With RPBE, we obtain for triclinic Zr7N8 (P-1) a DFT (RPBE) adsorption energy for H* of -0.09 eV.

Calculations on hexagonal Hf3InN2 (P6_3/mmc) with r²SCAN yield a density ρ of 12.56 g/cm³, a decomposition energy ΔE_d (compound minus competing phases) of 27 meV atom⁻¹, an E_coh per atom of 6.60 eV/atom and a DOS at the Fermi level of 0.36 per eV per atom.

Calculations on a neutral vacant N site in hexagonal AlSc3N2 (P6_3/mmc) with r²SCAN yield a change in net spin moment caused by a single vacancy of 0.00 Bohr magnetons.

With HSE06, we obtain for rhombohedral Hf3La4O12 (R-3) a computed VBM–CBM gap of 5.92 eV.

With r2SCAN+U, we obtain for monoclinic CrLi2O3 (C2/c) a largest local moment of 1.57 Bohr magnetons, a saturation magnetization of 0.00 T and an energy by which FM order is favored over the best competing order of -2 meV per magnetic atom.

With r2SCAN+rVV10, we obtain for rhombohedral VHg12Mg3Se16 (R3m) (remark: the magnetic order is undecided) a total magnetic moment per atom of 0.00 μB per atom.

Calculations on tetragonal Zn2HgMg2Se5 (I-4m2) (pair: Hg Zn) with a learned potential, in random cells that it relaxed and DFT didn't yield an E_ord (MLIP energies, cells relaxed with the MLIP and not DFT) of -1 meV atom⁻¹.

Calculations on orthorhombic NpBaO4 (Pbcm) with HSE06 yield a computed VBM–CBM gap of 3.78 eV.